Simulation summary

r2SCAN+rVV10 predicts that a free-standing (111) film of 8 cation layers cut from polar orthorhombic (Pca21) Hf0.5Zr0.5O2 (polar axis c, Hf and Zr in alternate planes, with 4 × (O replaced by 2 F) on each face per 45 Å² cell) (remark: not checked against measurements) has an interlayer relaxation between cation layers 7 and 8 relative to the bulk (numbered from the positive polar surface) of 4.3 %.
r2SCAN+rVV10 predicts that a free-standing (001) film of 12 cation layers cut from polar orthorhombic (Pca21) ZrO2 (polar axis c, with 1 × (OH⁻ added on the positive face and H⁺ added on the negative face) per 27 Å² cell) (remark: not checked against measurements) has an interlayer relaxation between cation layers 7 and 8 relative to the bulk (numbered from the positive polar surface) of -0.1 %, an interlayer relaxation between cation layers 8 and 9 relative to the bulk (numbered from the positive polar surface) of 0.0 %, an interlayer relaxation between cation layers 9 and 10 relative to the bulk (numbered from the positive polar surface) of -0.2 %, an interlayer relaxation between cation layers 10 and 11 relative to the bulk (numbered from the positive polar surface) of 0.5 % and an interlayer relaxation between cation layers 11 and 12 relative to the bulk (numbered from the positive polar surface) of -1.3 %.
r2SCAN+rVV10 gives a free-standing (011) film of 8 cation layers cut from polar orthorhombic (Pca21) HfO2 (polar axis c, bare, faces named by its polarization as cut) (remark: this method missed its lab check; the film left that phase as it relaxed, and what it became depends on the search) an interlayer relaxation between cation layers 7 and 8 relative to the bulk (numbered from the positive polar surface) of -36.7 %.